Relaxed structures from a DFT study of Hf on Ag's site at the 1/2⟨110⟩ edge dislocation in Ag (Fm-3m)

They can include metastable forms and reference structures, such as a clean host or a free molecule. Learned potentials proposed many of the starting structures, and made any amorphous part.

The defect in the dipole's cell (Ag743Hf), relaxed in PBEsol with the first 502 atoms held:
744
Lattice="44.7243 0 0 0.0742 28.0606 2.4825 0 0 9.93" pbc="T T T"
Ag 2.851 1.278 0.74
Ag 5.831 1.37 0.713
Ag 8.823 1.406 0.7
Ag 11.834 1.407 0.698
Ag 14.84 1.382 0.706
Ag 21.371 8.113 0.733
Ag 38.652 0.923 0.821
Ag 41.619 1.02 0.801
Ag 44.594 1.149 0.772
Ag 2.205 8.219 0.763
Ag 18.615 8.267 0.823
Ag 4.942 8.344 0.886
Ag 15.89 8.344 0.969
Ag 7.666 8.354 1.034
Ag 10.408 8.318 1.119
Ag 13.159 8.323 1.093
Ag 7.291 3.689 1.427
Ag 10.323 3.689 1.405
Ag 13.361 3.683 1.412
Ag 16.388 3.652 1.448
Ag 1.283 3.509 1.516
Ag 19.396 3.549 1.497
Ag 4.277 3.631 1.471
Ag 28.517 10.221 1.529
Ag 31.339 10.193 1.513
Ag 34.165 10.188 1.512
Ag 36.99 10.206 1.524
Ag 39.812 10.262 1.542
Ag 34.188 3.17 1.587
Ag 37.128 3.201 1.586
Ag 40.073 3.27 1.574
Ag 43.03 3.377 1.551
Ag 25.702 10.288 1.553
Ag 22.903 10.407 1.585
Ag 42.62 10.367 1.566
Ag 0.684 10.513 1.605
Ag 20.121 10.562 1.635
Ag 39.712 17.345 1.584
Ag 3.462 10.659 1.667
Ag 6.243 10.733 1.748
Ag 17.342 10.686 1.708
Ag 42.49 17.479 1.653
Ag 0.55 17.631 1.697
Ag 3.353 17.748 1.724
Ag 6.171 17.817 1.743
Ag 14.646 17.824 1.748
Ag 9.02 10.729 1.817
Ag 11.79 10.718 1.832
Ag 14.562 10.723 1.789
Ag 8.997 17.844 1.758
Ag 11.822 17.844 1.761
Ag 8.808 5.973 2.09
Ag 11.844 5.965 2.076
Ag 14.892 5.957 2.115
Ag 17.975 5.896 2.209
Ag 5.738 5.956 2.161
Ag 41.464 5.625 2.344
Ag 23.972 5.651 2.331
Ag 44.409 5.737 2.311
Ag 21.005 5.773 2.288
Ag 2.676 5.865 2.253
Ag 38.246 19.675 2.345
Ag 29.819 5.511 2.363
Ag 32.726 5.492 2.366
Ag 35.631 5.503 2.367
Ag 38.542 5.545 2.361
Ag 26.904 5.562 2.354
Ag 35.565 12.558 2.35
Ag 38.371 12.588 2.378
Ag 41.173 12.672 2.41
Ag 43.964 12.809 2.443
Ag 7.437 27.154 2.445
Ag 10.408 27.176 2.444
Ag 13.383 27.163 2.445
Ag 2.026 12.96 2.481
Ag 18.78 12.996 2.5
Ag 4.818 13.067 2.527
Ag 40.976 19.775 2.482
Ag 40.269 26.726 2.541
Ag 43.249 26.849 2.509
Ag 1.503 26.981 2.479
Ag 4.472 27.089 2.455
Ag 16.354 27.112 2.452
Ag 7.614 13.105 2.576
Ag 10.404 13.104 2.605
Ag 13.193 13.098 2.594
Ag 15.985 13.076 2.55
Ag 43.745 19.926 2.555
Ag 1.839 20.052 2.575
Ag 4.688 20.14 2.578
Ag 7.549 20.188 2.581
Ag 10.413 20.203 2.584
Ag 13.275 20.193 2.583
Ag 37.287 26.649 2.564
Ag 1.36 1.215 3.238
Ag 4.34 1.331 3.207
Ag 7.325 1.394 3.187
Ag 10.328 1.41 3.181
Ag 13.339 1.399 3.183
Ag 16.335 1.353 3.197
Ag 31.307 7.837 3.17
Ag 34.17 7.833 3.171
Ag 25.595 7.933 3.179
Ag 28.447 7.867 3.174
Ag 37.033 7.854 3.174
Ag 39.893 7.911 3.177
Ag 22.768 8.042 3.195
Ag 42.737 8.008 3.181
Ag 0.821 8.142 3.21
Ag 36.953 14.933 3.188
Ag 39.749 14.986 3.238
Ag 37.169 0.891 3.308
Ag 40.134 0.966 3.295
Ag 43.105 1.082 3.269
Ag 19.987 8.192 3.252
Ag 3.578 8.291 3.299
Ag 42.539 15.107 3.282
Ag 0.601 15.26 3.319
Ag 17.251 8.322 3.375
Ag 6.304 8.363 3.445
Ag 3.395 15.386 3.351
Ag 6.198 15.457 3.383
Ag 9.004 15.478 3.409
Ag 11.808 15.476 3.415
Ag 14.612 15.46 3.395
Ag 0.195 22.325 3.434
Ag 3.134 22.431 3.405
Ag 6.052 22.502 3.391
Ag 8.961 22.537 3.387
Ag 11.866 22.54 3.388
Ag 14.774 22.515 3.392
Ag 14.527 8.338 3.522
Ag 41.941 22.197 3.485
Ag 9.034 8.334 3.572
Ag 11.785 8.315 3.603
Ag 38.895 22.092 3.571
Ag 5.781 3.67 3.93
Ag 8.806 3.692 3.894
Ag 11.843 3.686 3.887
Ag 14.876 3.675 3.91
Ag 41.549 3.32 4.047
Ag 44.516 3.442 4.017
Ag 2.778 3.575 3.977
Ag 17.894 3.609 3.955
Ag 27.108 10.249 4.022
Ag 29.928 10.204 4.002
Ag 32.752 10.188 3.993
Ag 35.578 10.193 3.999
Ag 38.402 10.228 4.015
Ag 24.3 10.341 4.05
Ag 41.218 10.309 4.035
Ag 38.321 17.31 4.025
Ag 35.658 3.181 4.069
Ag 38.599 3.23 4.064
Ag 44.016 10.436 4.065
Ag 21.511 10.482 4.09
Ag 2.073 10.59 4.115
Ag 41.101 17.405 4.104
Ag 18.733 10.634 4.151
Ag 4.852 10.708 4.189
Ag 15.952 10.715 4.233
Ag 43.88 17.557 4.16
Ag 1.949 17.695 4.195
Ag 4.76 17.789 4.216
Ag 7.584 17.835 4.234
Ag 10.41 17.846 4.244
Ag 13.234 17.837 4.239
Ag 43.327 24.556 4.23
Ag 1.575 24.684 4.197
Ag 4.529 24.784 4.176
Ag 7.472 24.844 4.168
Ag 10.412 24.866 4.168
Ag 13.353 24.854 4.169
Ag 7.633 10.738 4.27
Ag 10.406 10.721 4.314
Ag 13.175 10.72 4.3
Ag 40.337 24.427 4.273
Ag 16.433 5.937 4.64
Ag 7.278 5.972 4.6
Ag 10.327 5.968 4.559
Ag 13.363 5.963 4.571
Ag 19.499 5.839 4.736
Ag 4.199 5.92 4.693
Ag 28.363 5.532 4.842
Ag 31.273 5.498 4.847
Ag 34.178 5.494 4.849
Ag 37.086 5.52 4.848
Ag 25.441 5.602 4.827
Ag 40.001 5.581 4.837
Ag 22.495 5.708 4.795
Ag 42.932 5.678 4.812
Ag 1.173 5.801 4.769
Ag 34.163 12.555 4.823
Ag 36.968 12.568 4.845
Ag 39.773 12.623 4.877
Ag 42.57 12.736 4.909
Ag 0.633 12.886 4.944
Ag 39.609 19.711 4.902
Ag 2.988 27.04 4.948
Ag 5.954 27.127 4.931
Ag 14.869 27.143 4.93
Ag 8.922 27.17 4.926
Ag 11.896 27.174 4.927
Ag 3.421 13.022 4.986
Ag 17.383 13.045 5.007
Ag 6.216 13.094 5.035
Ag 42.354 19.851 5.01
Ag 38.779 26.68 5.037
Ag 41.759 26.784 5.008
Ag 44.739 26.916 4.976
Ag 9.01 13.107 5.078
Ag 11.798 13.101 5.087
Ag 14.588 13.092 5.058
Ag 0.425 19.994 5.052
Ag 3.261 20.101 5.06
Ag 6.118 20.168 5.062
Ag 8.981 20.199 5.065
Ag 11.844 20.201 5.067
Ag 14.705 20.178 5.064
Ag 44.594 1.149 5.736
Ag 2.851 1.278 5.705
Ag 5.831 1.37 5.678
Ag 8.823 1.406 5.665
Ag 11.834 1.407 5.663
Ag 14.84 1.382 5.671
Ag 29.877 7.848 5.654
Ag 32.739 7.832 5.652
Ag 35.602 7.84 5.655
Ag 27.019 7.895 5.659
Ag 38.464 7.878 5.658
Ag 24.177 7.982 5.667
Ag 41.318 7.954 5.66
Ag 21.371 8.113 5.698
Ag 44.147 8.07 5.673
Ag 2.206 8.219 5.728
Ag 38.352 14.95 5.695
Ag 41.145 15.039 5.744
Ag 38.651 0.923 5.786
Ag 41.619 1.02 5.766
Ag 18.615 8.267 5.788
Ag 43.932 15.184 5.784
Ag 1.997 15.329 5.818
Ag 4.796 15.429 5.849
Ag 4.942 8.344 5.851
Ag 15.89 8.344 5.934
Ag 16.013 15.44 5.86
Ag 7.601 15.472 5.88
Ag 10.407 15.479 5.898
Ag 13.21 15.471 5.89
Ag 43.437 22.262 5.939
Ag 1.668 22.382 5.9
Ag 4.594 22.471 5.879
Ag 7.507 22.523 5.871
Ag 10.414 22.542 5.87
Ag 13.32 22.531 5.872
Ag 7.666 8.354 5.999
Ag 40.428 22.137 6.005
Ag 10.408 8.318 6.084
Ag 13.159 8.323 6.058
Ag 4.277 3.631 6.436
Ag 7.291 3.689 6.392
Ag 10.324 3.689 6.37
Ag 13.361 3.683 6.378
Ag 16.388 3.652 6.413
Ag 40.073 3.27 6.54
Ag 43.03 3.377 6.516
Ag 1.283 3.509 6.481
Ag 19.396 3.549 6.462
Ag 28.517 10.221 6.494
Ag 31.34 10.193 6.478
Ag 34.165 10.188 6.477
Ag 36.99 10.206 6.489
Ag 25.702 10.289 6.518
Ag 39.812 10.262 6.507
Ag 42.62 10.367 6.531
Ag 39.712 17.345 6.549
Ag 34.188 3.17 6.552
Ag 37.128 3.201 6.55
Ag 22.903 10.407 6.55
Ag 0.684 10.512 6.57
Ag 20.121 10.562 6.6
Ag 3.462 10.659 6.632
Ag 42.49 17.479 6.618
Ag 8.942 24.859 6.65
Ag 6.243 10.733 6.713
Ag 17.343 10.687 6.673
Ag 0.55 17.631 6.662
Ag 3.353 17.748 6.689
Ag 6.171 17.817 6.708
Ag 8.997 17.844 6.723
Ag 11.822 17.844 6.725
Ag 14.646 17.824 6.713
Ag 41.834 24.489 6.733
Ag 0.092 24.622 6.695
Ag 3.054 24.738 6.667
Ag 6.001 24.819 6.653
Ag 14.825 24.834 6.654
Ag 11.883 24.864 6.651
Ag 9.02 10.73 6.781
Ag 11.79 10.718 6.797
Ag 14.563 10.723 6.754
Ag 38.835 24.379 6.779
Ag 11.843 5.965 7.041
Ag 5.738 5.956 7.126
Ag 8.807 5.973 7.055
Ag 14.893 5.957 7.08
Ag 2.676 5.865 7.218
Ag 17.974 5.896 7.174
Ag 29.819 5.511 7.328
Ag 32.726 5.492 7.331
Ag 35.631 5.503 7.332
Ag 38.542 5.546 7.326
Ag 26.904 5.562 7.319
Ag 41.464 5.625 7.309
Ag 23.972 5.651 7.296
Ag 44.409 5.737 7.276
Ag 21.005 5.773 7.252
Ag 35.565 12.558 7.314
Ag 38.371 12.589 7.343
Ag 38.246 19.675 7.31
Ag 41.173 12.673 7.375
Ag 43.964 12.809 7.408
Ag 2.026 12.96 7.446
Ag 40.976 19.775 7.447
Ag 1.503 26.981 7.444
Ag 4.472 27.089 7.42
Ag 16.354 27.112 7.416
Ag 7.437 27.154 7.41
Ag 10.408 27.176 7.409
Ag 13.383 27.163 7.411
Ag 18.78 12.996 7.465
Ag 4.818 13.067 7.492
Ag 7.614 13.105 7.541
Ag 15.985 13.076 7.515
Ag 43.745 19.926 7.52
Ag 1.839 20.052 7.54
Ag 4.688 20.14 7.543
Ag 7.549 20.188 7.546
Ag 10.413 20.203 7.549
Ag 13.275 20.193 7.548
Ag 37.287 26.649 7.529
Ag 40.269 26.726 7.506
Ag 43.249 26.849 7.474
Ag 10.404 13.104 7.57
Ag 13.192 13.098 7.559
Ag 10.327 1.41 8.146
Ag 13.339 1.398 8.148
Ag 31.307 7.837 8.135
Ag 34.17 7.833 8.136
Ag 25.595 7.933 8.144
Ag 28.447 7.867 8.139
Ag 37.033 7.854 8.139
Ag 39.893 7.911 8.141
Ag 42.737 8.008 8.146
Ag 43.105 1.082 8.234
Ag 1.36 1.215 8.203
Ag 4.34 1.331 8.172
Ag 7.325 1.394 8.152
Ag 16.335 1.353 8.162
Ag 22.768 8.043 8.16
Ag 0.821 8.142 8.175
Ag 19.987 8.192 8.217
Ag 36.954 14.932 8.153
Ag 39.749 14.986 8.203
Ag 42.539 15.107 8.247
Ag 37.169 0.891 8.273
Ag 40.134 0.966 8.26
Ag 3.578 8.291 8.264
Ag 17.251 8.322 8.34
Ag 0.601 15.26 8.284
Ag 3.395 15.386 8.316
Ag 6.198 15.457 8.348
Ag 6.304 8.363 8.41
Ag 9.004 15.478 8.374
Ag 11.808 15.476 8.38
Ag 14.612 15.46 8.36
Ag 41.941 22.198 8.45
Ag 0.196 22.325 8.399
Ag 3.134 22.43 8.37
Ag 6.052 22.502 8.356
Ag 8.961 22.537 8.352
Ag 11.866 22.54 8.353
Ag 14.774 22.515 8.357
Ag 9.034 8.333 8.537
Ag 14.527 8.338 8.487
Ag 38.895 22.092 8.536
Ag 11.785 8.315 8.568
Ag 2.778 3.575 8.942
Ag 17.894 3.609 8.92
Ag 5.782 3.67 8.895
Ag 8.805 3.692 8.86
Ag 11.843 3.686 8.852
Ag 14.877 3.675 8.874
Ag 35.658 3.181 9.034
Ag 38.599 3.23 9.029
Ag 41.55 3.319 9.012
Ag 44.516 3.442 8.982
Ag 27.108 10.249 8.987
Ag 29.928 10.204 8.967
Ag 32.752 10.188 8.958
Ag 35.578 10.193 8.964
Ag 38.402 10.228 8.98
Ag 24.3 10.341 9.015
Ag 41.218 10.309 9
Ag 44.016 10.436 9.03
Ag 38.321 17.309 8.989
Ag 21.51 10.483 9.055
Ag 2.073 10.59 9.08
Ag 18.732 10.634 9.116
Ag 41.101 17.405 9.068
Ag 43.88 17.557 9.124
Ag 4.529 24.783 9.141
Ag 7.472 24.844 9.133
Ag 10.413 24.866 9.133
Ag 13.353 24.854 9.134
Ag 4.852 10.708 9.154
Ag 7.633 10.737 9.235
Ag 15.952 10.715 9.198
Ag 1.949 17.695 9.159
Ag 4.761 17.789 9.18
Ag 7.584 17.835 9.198
Ag 10.41 17.847 9.208
Ag 13.234 17.837 9.203
Ag 40.337 24.427 9.238
Ag 43.327 24.556 9.195
Ag 1.575 24.684 9.162
Ag 10.405 10.721 9.279
Ag 13.175 10.721 9.265
Ag 10.328 5.968 9.524
Ag 13.363 5.963 9.535
Ag 16.434 5.937 9.606
Ag 7.278 5.973 9.566
Ag 1.173 5.801 9.734
Ag 19.5 5.839 9.701
Ag 4.199 5.92 9.658
Ag 28.363 5.532 9.807
Ag 31.273 5.498 9.812
Ag 34.178 5.494 9.814
Ag 37.086 5.52 9.813
Ag 25.441 5.602 9.792
Ag 40.001 5.581 9.802
Ag 22.495 5.708 9.76
Ag 42.932 5.678 9.777
Ag 34.163 12.555 9.788
Ag 36.968 12.568 9.81
Ag 39.773 12.623 9.842
Ag 42.57 12.736 9.874
Ag 0.633 12.886 9.909
Ag 39.609 19.711 9.866
Ag 44.739 26.916 9.94
Ag 2.988 27.04 9.912
Ag 5.954 27.127 9.895
Ag 14.869 27.143 9.894
Ag 8.921 27.17 9.89
Ag 11.896 27.174 9.892
Ag 3.421 13.022 9.951
Ag 17.383 13.045 9.972
Ag 6.216 13.094 10
Ag 9.01 13.106 10.043
Ag 14.588 13.092 10.023
Ag 42.354 19.851 9.974
Ag 0.425 19.994 10.016
Ag 3.261 20.101 10.024
Ag 6.118 20.168 10.026
Ag 8.981 20.199 10.029
Ag 11.844 20.201 10.031
Ag 14.705 20.178 10.028
Ag 38.779 26.68 10.001
Ag 41.759 26.784 9.972
Ag 11.798 13.101 10.052
Ag 29.877 7.848 10.619
Ag 32.739 7.832 10.617
Ag 35.602 7.84 10.62
Ag 27.019 7.895 10.624
Ag 38.464 7.878 10.623
Ag 24.177 7.982 10.632
Ag 41.318 7.954 10.625
Ag 44.147 8.07 10.638
Ag 38.352 14.95 10.66
Ag 41.145 15.039 10.708
Ag 43.932 15.184 10.748
Ag 1.997 15.329 10.782
Ag 4.796 15.429 10.813
Ag 16.014 15.439 10.824
Ag 7.601 15.472 10.844
Ag 4.595 22.471 10.843
Ag 7.507 22.523 10.835
Ag 10.414 22.542 10.834
Ag 13.32 22.531 10.836
Ag 10.406 15.479 10.862
Ag 13.21 15.471 10.854
Ag 43.437 22.262 10.903
Ag 1.668 22.382 10.864
Ag 40.428 22.137 10.969
Ag 3.054 24.739 11.631
Ag 6.002 24.819 11.617
Ag 14.825 24.834 11.618
Ag 8.943 24.859 11.614
Ag 11.883 24.864 11.615
Ag 38.835 24.379 11.743
Ag 41.834 24.489 11.697
Ag 0.092 24.622 11.659
Ag 17.827 1.31 0.728
Ag 26.769 0.949 0.813
Ag 29.738 0.88 0.825
Ag 32.713 0.858 0.825
Ag 35.687 0.872 0.828
Ag 23.796 1.052 0.792
Ag 20.812 1.187 0.759
Ag 22.385 3.413 1.537
Ag 28.305 3.216 1.581
Ag 31.247 3.175 1.583
Ag 25.353 3.295 1.567
Ag 25.831 17.358 1.588
Ag 23.056 17.519 1.657
Ag 20.27 17.665 1.698
Ag 17.465 17.769 1.726
Ag 32.775 19.718 2.147
Ag 30.031 19.702 2.195
Ag 35.521 19.69 2.203
Ag 32.762 12.555 2.337
Ag 27.318 19.654 2.32
Ag 27.155 12.608 2.386
Ag 29.958 12.568 2.353
Ag 24.356 12.705 2.421
Ag 21.567 12.852 2.458
Ag 24.593 19.824 2.493
Ag 25.293 26.756 2.533
Ag 22.307 26.885 2.502
Ag 19.324 27.016 2.469
Ag 21.809 19.962 2.555
Ag 18.983 20.08 2.575
Ag 16.134 20.155 2.58
Ag 31.275 26.628 2.569
Ag 34.291 26.626 2.57
Ag 28.278 26.667 2.558
Ag 19.32 1.253 3.227
Ag 28.583 14.946 3.193
Ag 31.374 14.934 3.151
Ag 34.161 14.929 3.152
Ag 25.787 15.006 3.246
Ag 28.253 0.907 3.304
Ag 31.233 0.876 3.311
Ag 34.201 0.86 3.31
Ag 25.284 0.993 3.288
Ag 22.298 1.129 3.262
Ag 22.997 15.145 3.285
Ag 20.21 15.297 3.325
Ag 17.414 15.406 3.36
Ag 20.618 22.358 3.433
Ag 17.688 22.455 3.403
Ag 23.618 22.242 3.488
Hf 26.652 22.084 3.567
Ag 29.721 22.078 3.644
Ag 35.823 22.059 3.649
Ag 32.791 22.068 3.674
Ag 29.999 17.314 3.949
Ag 32.769 17.317 3.917
Ag 35.542 17.3 3.947
Ag 23.873 3.35 4.035
Ag 20.89 3.485 4.004
Ag 27.222 17.321 4.03
Ag 29.775 3.191 4.065
Ag 32.721 3.172 4.07
Ag 26.83 3.253 4.055
Ag 24.44 17.428 4.108
Ag 21.663 17.594 4.16
Ag 18.867 17.723 4.197
Ag 16.056 17.801 4.219
Ag 22.22 24.596 4.227
Ag 19.251 24.717 4.192
Ag 16.297 24.805 4.175
Ag 34.302 24.344 4.344
Ag 28.236 24.378 4.322
Ag 31.266 24.351 4.344
Ag 37.329 24.351 4.317
Ag 25.215 24.468 4.276
Ag 31.39 19.716 4.642
Ag 34.148 19.71 4.642
Ag 28.643 19.707 4.738
Ag 31.36 12.561 4.824
Ag 36.884 19.673 4.751
Ag 25.754 12.648 4.888
Ag 28.556 12.583 4.851
Ag 22.961 12.775 4.921
Ag 25.926 19.703 4.928
Ag 17.84 27.069 4.942
Ag 20.174 12.929 4.96
Ag 23.186 19.884 5.014
Ag 20.396 20.026 5.049
Ag 26.785 26.711 5.029
Ag 23.787 26.833 5.005
Ag 20.812 26.956 4.968
Ag 17.56 20.122 5.061
Ag 32.785 26.628 5.053
Ag 35.791 26.631 5.052
Ag 29.788 26.657 5.055
Ag 32.767 14.933 5.628
Ag 35.558 14.926 5.648
Ag 20.813 1.187 5.727
Ag 17.827 1.311 5.693
Ag 29.979 14.938 5.65
Ag 27.185 14.969 5.702
Ag 29.739 0.884 5.789
Ag 32.714 0.859 5.793
Ag 35.686 0.871 5.793
Ag 26.768 0.95 5.774
Ag 23.794 1.056 5.757
Ag 24.391 15.066 5.75
Ag 21.604 15.222 5.788
Ag 18.814 15.36 5.825
Ag 22.099 22.299 5.928
Ag 19.153 22.412 5.901
Ag 16.231 22.489 5.879
Ag 25.111 22.161 6.012
Ag 28.205 22.093 6.114
Ag 31.273 22.071 6.142
Ag 37.356 22.066 6.099
Ag 34.299 22.063 6.154
Ag 31.385 17.318 6.407
Ag 34.156 17.308 6.405
Ag 28.304 3.214 6.546
Ag 31.248 3.177 6.55
Ag 25.354 3.294 6.532
Ag 22.385 3.415 6.504
Ag 28.612 17.312 6.467
Ag 36.931 17.295 6.465
Ag 25.828 17.349 6.568
Ag 23.055 17.513 6.619
Ag 20.27 17.666 6.662
Ag 17.464 17.768 6.691
Ag 23.711 24.523 6.729
Ag 20.73 24.66 6.693
Ag 17.771 24.767 6.664
Ag 32.784 24.348 6.831
Ag 35.817 24.343 6.817
Ag 26.717 24.402 6.768
Ag 29.755 24.359 6.821
Ag 32.773 19.718 7.108
Ag 30.024 19.704 7.16
Ag 35.52 19.689 7.169
Ag 29.959 12.568 7.317
Ag 32.762 12.557 7.302
Ag 27.298 19.694 7.311
Ag 27.155 12.608 7.35
Ag 24.356 12.704 7.386
Ag 21.567 12.852 7.423
Ag 19.324 27.017 7.438
Ag 24.566 19.804 7.456
Ag 21.798 19.962 7.521
Ag 18.981 20.08 7.54
Ag 16.133 20.155 7.545
Ag 31.282 26.634 7.537
Ag 34.29 26.625 7.538
Ag 28.276 26.665 7.523
Ag 25.289 26.755 7.497
Ag 22.304 26.886 7.466
Ag 31.374 14.935 8.116
Ag 34.163 14.928 8.115
Ag 22.305 1.119 8.225
Ag 19.32 1.253 8.191
Ag 28.582 14.944 8.158
Ag 25.787 15 8.216
Ag 28.252 0.905 8.268
Ag 31.224 0.866 8.272
Ag 34.2 0.86 8.275
Ag 25.284 0.992 8.251
Ag 22.999 15.144 8.253
Ag 20.212 15.299 8.289
Ag 17.415 15.406 8.324
Ag 23.584 22.23 8.45
Ag 20.628 22.36 8.398
Ag 17.69 22.456 8.37
Ag 26.65 22.114 8.529
Ag 29.764 22.071 8.617
Ag 32.782 22.069 8.64
Ag 35.822 22.06 8.615
Ag 30.003 17.31 8.91
Ag 32.774 17.314 8.88
Ag 35.543 17.299 8.912
Ag 29.775 3.189 9.031
Ag 32.718 3.168 9.033
Ag 23.873 3.349 9.001
Ag 26.83 3.251 9.022
Ag 20.892 3.482 8.967
Ag 27.223 17.327 8.995
Ag 24.442 17.435 9.074
Ag 21.664 17.595 9.127
Ag 16.296 24.805 9.14
Ag 18.869 17.724 9.16
Ag 16.057 17.801 9.186
Ag 25.218 24.457 9.228
Ag 22.224 24.592 9.191
Ag 19.249 24.718 9.159
Ag 34.302 24.344 9.31
Ag 28.228 24.364 9.273
Ag 31.265 24.351 9.311
Ag 37.329 24.351 9.283
Ag 31.402 19.715 9.604
Ag 34.15 19.709 9.608
Ag 28.667 19.682 9.704
Ag 36.886 19.672 9.716
Ag 28.556 12.58 9.816
Ag 31.362 12.556 9.787
Ag 25.753 12.644 9.854
Ag 22.961 12.774 9.887
Ag 20.174 12.929 9.924
Ag 25.939 19.73 9.864
Ag 20.816 26.952 9.934
Ag 17.838 27.069 9.907
Ag 23.195 19.886 9.98
Ag 20.397 20.026 10.017
Ag 17.56 20.122 10.025
Ag 29.771 26.642 10.012
Ag 32.783 26.625 10.021
Ag 35.792 26.632 10.017
Ag 26.783 26.709 9.985
Ag 23.8 26.818 9.964
Ag 29.985 14.925 10.611
Ag 32.77 14.932 10.594
Ag 35.558 14.926 10.613
Ag 27.184 14.965 10.665
Ag 24.389 15.07 10.714
Ag 21.604 15.222 10.753
Ag 18.814 15.361 10.789
Ag 16.231 22.489 10.844
Ag 22.106 22.297 10.912
Ag 19.157 22.412 10.861
Ag 28.188 22.074 11.042
Ag 25.127 22.171 10.954
Ag 31.274 22.068 11.126
Ag 34.3 22.063 11.114
Ag 37.356 22.066 11.064
Ag 28.624 17.283 11.424
Ag 31.389 17.315 11.371
Ag 34.159 17.308 11.373
Ag 36.932 17.296 11.43
Ag 17.773 24.765 11.63
Ag 26.727 24.403 11.744
Ag 23.719 24.524 11.692
Ag 20.737 24.657 11.655
Ag 29.742 24.348 11.774
Ag 32.781 24.347 11.796
Ag 35.818 24.342 11.782
